DFT results

formula & system & functional & remark & result \\
\hline
Si-doped tetragonal ZrO2 (P42/nmc) with 6.25% of the cation sites substituted & epitaxially strained to the (111) plane of the polar phase at +2% biaxial strain, in its own lowest-energy orientation, single Zr30Si2O64 SQS & r2SCAN & the same calculation in r2SCAN+rVV10 missed its lab check; the tetragonal cell is distorted, and is tetragonal only on average & mean strain-clamped static permittivity, electronic plus ionic 30.0; clamped static out-of-plane κ for a fourfold axis about 55° to the film normal 25.7; minimum principal value of the static relative permittivity tensor at fixed strain 21.7; middle principal static relative permittivity at fixed strain 29.1; largest principal static εr at constant strain 39.2 \\
Pca2_1 Hf0.5Zr0.5O2:(Al,Si) with 6.25% Al and 3.12% Si on the cation sublattice and 1.56% charge-compensating V_O on the O sublattice & fully relaxed, single Zr15Hf14Al2SiO63 SQS & r2SCAN+rVV10 & the polar phase is strongly distorted & mean strain-clamped static permittivity, electronic plus ionic 28.2; ε11^S (static, a = long axis) 19.6; low-frequency dielectric constant along [010], clamped cell 27.4; static relative permittivity εr along the polar c-axis at constant strain 37.5 \\
noncentrosymmetric orthorhombic Pca2₁ polymorph of HfO2 & (111) epitaxial film, in-plane biaxial strain 0% & PBEsol & not checked against measurements & mean strain-clamped static permittivity, electronic plus ionic 22.3; out-of-plane static relative permittivity of the film, strain-clamped 22.3; mean electronic dielectric constant 5.14; ε11^S (static, a = long axis) 19.9; low-frequency dielectric constant along [010], clamped cell 24.7; static relative permittivity εr along the polar c-axis at constant strain 22.2 \\
rutile TiO2 with 2 Ti replaced by Al and 1 oxygen vacancy in a supercell of 16 formula units & lowest arrangement found, (100) film at -2% biaxial strain, space group Cm, the ideal rutile cell's axes, single domain at 0 K and fixed strain & r2SCAN+rVV10 with PBEsol's Born charges and ε∞ & this method missed its lab check; the rutile cell can't hold a distortion that may lower it; undoped rutile TiO2 comes out much too soft & average static permittivity ⟨εs⟩ 103; out-of-plane static dielectric constant 79.7; a-axis static dielectric constant 80.0; total (electronic + ionic) dielectric constant along b 63.8; static k value in the c direction 166 \\
anatase phase of TiO2 & epitaxial (001) film at -3% misfit strain, I41/amd symmetry, undistorted anatase axes with a ≤ b, single-domain state at 0 K, strain held fixed & r2SCAN+rVV10 with PBEsol's Born charges and ε∞ & this method missed its lab check & average static permittivity ⟨εs⟩ 32.1; out-of-plane static dielectric constant 26.7; a-axis static dielectric constant 34.8; total (electronic + ionic) dielectric constant along b 34.8; static k value in the c direction 26.7 \\
polar orthorhombic (Pca21) ZrO2 with Ge on 3.12% of the cation sites and uncompensated vacancies on 1.56% of the O sites & stress-free, one quasi-random Zr31GeO63 cell & LDA & not checked against measurements & mean strain-clamped static permittivity, electronic plus ionic 26.3; mean electronic dielectric constant 5.56; ε11^S (static, a = long axis) 25.0; low-frequency dielectric constant along [010], clamped cell 26.8; static relative permittivity εr along the polar c-axis at constant strain 27.1 \\
ZrO2 in the polar orthorhombic Pca2_1 structure with Sc replacing 6.25% of the cations and O vacancies on 1.56% (compensating) and 1.56% (uncompensated) of the O sites & fully relaxed, single Zr30Sc2O62 SQS & r2SCAN+rVV10 & not checked against measurements & mean strain-clamped static permittivity, electronic plus ionic 25.2; mean electronic dielectric constant 5.21; ε11^S (static, a = long axis) 21.2; low-frequency dielectric constant along [010], clamped cell 26.3; static relative permittivity εr along the polar c-axis at constant strain 28.3 \\
BaTiO3 perovskite (2 Al_Ti + 1 O vacancy per 8 f.u.) & lowest arrangement found, stress-free, space group P4mm, pseudocubic axes a ≤ b ≤ c, single domain at 0 K and fixed strain & LDA & the same calculation in r2SCAN+rVV10 missed its lab check; the cell is polar, so this may be a frozen ferroelectric's response & average static permittivity ⟨εs⟩ 73.0; a-axis static dielectric constant 92.5; total (electronic + ionic) dielectric constant along b 92.5; static k value in the c direction 33.8 \\
P42/nmc tetragonal Hf0.5Zr0.5O2, Dy on 6.25% of cation sites, compensating O vacancies on 1.56% of O sites & fully relaxed, single Hf15Zr15Dy2O63 SQS & r2SCAN+rVV10 & this method missed its lab check & mean strain-clamped static permittivity, electronic plus ionic 46.9; minimum principal value of the static relative permittivity tensor at fixed strain 20.7; middle principal static relative permittivity at fixed strain 54.3; largest principal static εr at constant strain 65.7 \\
Hf0.5Zr0.5O2 in the polar orthorhombic Pca2_1 structure with Sc replacing 6.25% of the cations and O vacancies on 1.56% (compensating) and 3.12% (uncompensated) of the O sites & fully relaxed, single Hf15Zr15Sc2O61 SQS & HSE06 & not checked against measurements & mean strain-clamped static permittivity, electronic plus ionic 22.7; mean electronic dielectric constant 4.83; ε11^S (static, a = long axis) 19.6; low-frequency dielectric constant along [010], clamped cell 23.7; static relative permittivity εr along the polar c-axis at constant strain 24.8 \\
Ce-substituted perovskite SrTiO3 (1 Ce on Ti sites per 4 formula units) & stress-free, space group P1, pseudocubic axes a ≤ b ≤ c, single domain at 0 K and fixed strain & LDA & the same calculation in r2SCAN+rVV10 missed its lab check; the cell is polar, so this may be a frozen ferroelectric's response; omits the quantum motion that keeps real SrTiO3 non-polar & average static permittivity ⟨εs⟩ 48.0; a-axis static dielectric constant 54.8; total (electronic + ionic) dielectric constant along b 57.6; static k value in the c direction 31.7 \\
monoclinic (P21/c) ZrO2 with Ga on 12.5% of the cation sites and F on 6.25% of the anion sites & stress-free, one quasi-random Zr28Ga4O60F4 cell & PBEsol & - & mean strain-clamped static permittivity, electronic plus ionic 19.8; minimum principal value of the static relative permittivity tensor at fixed strain 17.5; middle principal static relative permittivity at fixed strain 20.5; largest principal static εr at constant strain 21.2 \\